{"formula": "the aqueous equilibrium [TaO(OH)3(H2O)2] + C7H5NO4 ⇌ [Ta(C7H3NO4)(OH)3(H2O)] + 2 H2O", "case": "ligand, in any protonation state: dipicolinate", "xc": "ωB97M-V/SMD//B3LYP-D4 with no outer waters", "remark": "not checked against measurements, and ωB97M-V/SMD's mean absolute error on binding constants is 8.1 log units", "log10 of the equilibrium constant at 25 °C": 15.1, "standard Gibbs energy of reaction at 25 °C [kJ/mol]": -86.1}
{"formula": "the aqueous equilibrium [Ti(OH)4(H2O)2] + Cl⁻ + H⁺ ⇌ [TiCl(OH)3(H2O)2] + H2O", "xc": "ωB97M-V/C-PCM//B3LYP-D4 with no outer waters and a literature proton hydration energy", "remark": "not checked against measurements, and ωB97M-V/SMD's mean absolute error on binding constants is 8.1 log units", "log10 of the equilibrium constant at 25 °C": 5.0}
{"formula": "aqueous ligand substitution [NbOF4(H2O)]⁻ + HF → [NbF5(OH)]⁻ + H2O", "xc": "ωB97M-V/C-PCM//B3LYP-D4 with no outer waters", "remark": "not checked against measurements, and ωB97M-V/SMD's mean absolute error on binding constants is 8.1 log units", "log10 of the equilibrium constant at 25 °C": 3.5}
{"formula": "the aqueous equilibrium [MoO2(C3H3O4)(OH)(H2O)] + C3H4O4 ⇌ [MoO2(C3H3O4)2(H2O)] + H2O", "case": "ligand, in any protonation state: malonate", "xc": "ωB97M-V/SMD//B3LYP-D4 with 12 explicit outer waters", "remark": "not checked against measurements, and ωB97M-V/SMD's mean absolute error on binding constants is 1.8 log units; a species often fell apart among outer waters", "log10 of the equilibrium constant at 25 °C": 1.0, "standard Gibbs energy of reaction at 25 °C [kJ/mol]": -5.9}
{"formula": "binding of neutral C4H4O4 to [TaO(OH)3(H2O)2] in water yielding [Ta(C4H2O4)(OH)3(H2O)] and 2 H2O", "case": "ligand, in any protonation state: maleate", "xc": "PBE0-D3(BJ)/SMD//B3LYP-D4 with no outer waters", "remark": "not checked against measurements, and ωB97M-V/SMD's mean absolute error on binding constants is 8.1 log units", "log10 of the equilibrium constant at 25 °C": 7.4}
{"formula": "reaction [RuF(OH)3(H2O)2] + HF ⇌ [RuF2(OH)2(H2O)2] + H2O in aqueous solution", "xc": "ωB97M-V/SMD//B3LYP-D4 with 12 explicit outer waters", "remark": "not checked against measurements, and ωB97M-V/SMD's mean absolute error on binding constants is 1.8 log units", "log10 of the equilibrium constant at 25 °C": 1.0, "standard Gibbs energy of reaction at 25 °C [kJ/mol]": -5.5}
{"formula": "[GeF3(OH)3]²⁻(aq) + HF(aq) ⇌ [GeF4(OH)2]²⁻(aq) + H2O", "xc": "r2SCAN-D4/SMD//B3LYP-D4 with no outer waters", "remark": "not checked against measurements, and ωB97M-V/SMD's mean absolute error on binding constants is 8.1 log units", "log10 of the equilibrium constant at 25 °C": 10.1}
{"formula": "the aqueous equilibrium [Hf(OH)2(H2O)6]²⁺ + C5H8O2 ⇌ [Hf(C5H7O2)(OH)(H2O)4]²⁺ + 3 H2O", "case": "ligand, in any protonation state: acetylacetonate", "xc": "PBE0-D3(BJ)/SMD//B3LYP-D4 with no outer waters", "remark": "not checked against measurements, and ωB97M-V/SMD's mean absolute error on binding constants is 8.1 log units", "log10 of the equilibrium constant at 25 °C": 11.6}
{"formula": "the aqueous equilibrium [TiCl(OH)3(H2O)2] + Cl⁻ + H⁺ ⇌ [TiOCl2(H2O)3] + H2O", "xc": "r2SCAN-D4/SMD//B3LYP-D4 with no outer waters and a literature proton hydration energy", "remark": "not checked against measurements, and ωB97M-V/SMD's mean absolute error on binding constants is 8.1 log units; a structure keeps a stray imaginary mode", "log10 of the equilibrium constant at 25 °C": 5.2}
{"formula": "aqueous ligand substitution [Sb(OH)4]⁻ + HF → [SbF(OH)3]⁻ + H2O", "xc": "ωB97M-V/SMD//B3LYP-D4 with 12 explicit outer waters plus a DLPNO-CCSD(T) correction found without them", "remark": "not checked against measurements, and ωB97M-V/SMD's mean absolute error on binding constants is 1.8 log units", "log10 of the equilibrium constant at 25 °C": 8.7}
{"formula": "the aqueous equilibrium [Hf(OH)2(H2O)6]²⁺ + HF ⇌ [HfF(OH)(H2O)5]²⁺ + 2 H2O", "xc": "ωB97M-V/SMD//B3LYP-D4 with 12 explicit outer waters plus a DLPNO-CCSD(T) correction found without them", "remark": "not checked against measurements, and ωB97M-V/SMD's mean absolute error on binding constants is 1.8 log units", "log10 of the equilibrium constant at 25 °C": 10.5}
{"formula": "reaction [TiO(OH)4]²⁻ + H4SiO4 ⇌ [Ti(H3SiO4)(OH)5]²⁻ in aqueous solution", "case": "ligand, in any protonation state: silicate", "xc": "PBE0-D3(BJ)/SMD//B3LYP-D4 with no outer waters", "remark": "not checked against measurements, and ωB97M-V/SMD's mean absolute error on binding constants is 8.1 log units", "log10 of the equilibrium constant at 25 °C": 3.6}